DFT results

Task: estimate the optB86b-vdW result for TiMo3S6Te2 in P3m1, No. 156.
Answer: N(E) within ~0.4 eV of EF 0.236 states/eV per atom

Task: estimate the rev-vdW-DF2 result for Al2SeSCl2 in Pm, No. 6.
Answer: imaginary part of the refractive index at 193 nm 1.497

Q: What does optPBE-vdW give for Au2InBS4 in I-4, No. 82?
A: The enthalpy of formation is -0.27 eV atom⁻¹.

Q: What does BEEF-vdW give for Mn4FeRu3Ni4Al4 in P-43m (on the lattice of Mn4FeRu3Ni4Ga4)?
A: The net magnetization is 1.00 μ_B/atom.